Calculated properties

Q: What does DFT-PBEsol give for a neutral titanium-site vacancy (site 1 of 2) in Ti3Ta2NbRu6 (I4/mmm) (24-atom simulation cell, with respect to the elemental phases)?
A: The defect formation energy is 2.0 eV.

Task: estimate the AM05 result for neutral interstitial tin in Hf3Zr3MnSn2 (P31m) (27-atom simulation cell, with respect to the elemental phases) (remark: doubtful: it includes the strain energy of another functional's geometry).
Answer: defect formation energy 2.5 eV

Q: What does TM give for a neutral cobalt-site vacancy in Ca2CoCuN2 (Pmmm) (24-atom simulation cell, with respect to the elemental phases) (remark: doubtful: it includes the strain energy of another functional's geometry)?
A: The defect formation energy is 1.6 eV.

Q: What does r²SCAN+SOC give for neutral hydrogen at an interstitial site in In5P2AsSb2 (Cm) (30-atom simulation cell, with respect to the elemental phases) (remark: doubtful: it includes the strain energy of another functional's geometry)?
A: The defect formation energy is 1.4 eV.

Q: What does PET-OMat-S (machine-learned potential) give for a neutral tellurium-site vacancy (site 1 of 6) in Cd5HgTe6 (P1) (24-atom simulation cell, with respect to the elemental phases)?
A: The defect formation energy is 2.3 eV.

Task: estimate the DFT-r2SCAN result for a neutral zinc-site vacancy in Cu3Zn (C2/m) (in the zinc-rich limit, using a cell of 32 atoms) (remark: doubtful).
Answer: defect formation energy 1.5 eV

Q: What does PET-OMat-S (machine-learned potential) give for a neutral antimony-site vacancy in GeBi2Sb2Te7 (P-3m1) (36-atom simulation cell, with respect to the elemental phases) (remark: doubtful: it includes the strain energy of another functional's geometry)?
A: The defect formation energy is 1.1 eV.

Q: What does DFT-PBEsol give for a neutral platinum-site vacancy in Pt2AuCu9 (P4/mmm) (48-atom simulation cell, with respect to the elemental phases)?
A: The defect formation energy is 2.1 eV.

Q: What does rev-vdW-DF2 give for a neutral Si-on-Au antisite in Y2Ir3AuSi4 (C222) (40-atom cell, from the pure elements) (remark: doubtful: it includes the strain energy of another functional's geometry)?
A: The defect formation energy is 0.4 eV.

Q: What does PET-MAD-S 1.6 (machine-learned potential) give for a neutral copper-site vacancy in Sc4Rh3Cu (P4/mmm) (32-atom simulation cell, with respect to the elemental phases)?
A: The defect formation energy is 1.2 eV.

Q: What does DFT-PBEsol give for a neutral Mo-on-Sn antisite in MoSn2 (I4/mcm) (24-atom cell, Mo-rich)?
A: The defect formation energy is 2.2 eV.

Q: What does DFT-r2SCAN give for a neutral yttrium-site vacancy in SrYGa (P4/nmm) (24-atom simulation cell, with respect to the elemental phases)?
A: The defect formation energy is 2.4 eV.

Q: What does DFT-r2SCAN give for a neutral Ti interstitial in CaMg2Ti2O7 (Imm2) (24-atom cell, from the pure elements)?
A: The defect formation energy is 1.1 eV.

Q: What does DFT-r2SCAN give for a neutral sulfur-site vacancy (site 1 of 2) in SrCu2GeS4 (P3_221) (24-atom simulation cell, with respect to the elemental phases)?
A: The defect formation energy is 2.2 eV.

Q: What does DFT (LDA) give for a neutral P vacancy (next to 4 B) in AlB2P2As (P21) (48-atom cell, from the pure elements) (remark: doubtful: it includes the strain energy of another functional's geometry)?
A: The defect formation energy is 4.9 eV.

Q: What does PBEsol+D3(BJ) give for a neutral copper-site vacancy (site 2 of 3) in eta2-AlCu (C2/m) (in the aluminum-rich limit, using a cell of 30 atoms) (remark: doubtful: it includes the strain energy of another functional's geometry)?
A: The defect formation energy is 0.8 eV.